Computed values

At the HSE level, TaAl (No. 221) shows a mean atomic volume of 16.5 Å³ per atom. At the r²SCAN level, Zn₂PtO₄ (No. 74) (ordered Imma structure with 62% unlike-atom pairs) shows a mean atomic volume of 11.0 Å³ per atom. At the MACE-MPA-0 (machine-learned potential) level, Sc₄Co₂NiZn (No. 166) (+3% axial strain in the [11̄00] direction) shows a mean atomic volume of 16.3 Å³ per atom. According to HSE, Cr₄TiC₅ (No. 166) has a mean atomic volume of 9.1 Å³ per atom. According to r²SCAN, Co3Ni2Si5 (C2/m) has a mean atomic volume of 10.5 Å³ per atom. At the r²SCAN level, Pd₈AuGe₂ (No. 12) ((001) in-plane biaxial strain of -3%) shows a mean atomic volume of 15.0 Å³ per atom. According to PET-OMat-S (machine-learned potential), V₂Si (No. 139) has a mean atomic volume of 13.1 Å³ per atom. According to r²SCAN, Ca8Co (Fm-3m) (-0.75% uniaxial strain along [110]) has a mean atomic volume of 38.2 Å³ per atom. At the HSE level, Al₂InAs₃ (No. 36) shows a mean atomic volume of 24.6 Å³ per atom. According to SevenNet-l3i5 (machine-learned potential), Sn2Pb2GeSTe4 (Imm2) (-1% biaxial strain in the (001) plane) has a mean atomic volume of 31.5 Å³ per atom. According to GGA-PBEsol, NbV₂CrN₄ (No. 65) has a mean atomic volume of 9.0 Å³ per atom. According to PET-OMat-S+D3(BJ) (machine-learned potential), N (No. 194) ((0001) in-plane biaxial strain of -2%) has a mean atomic volume of 21.3 Å³ per atom.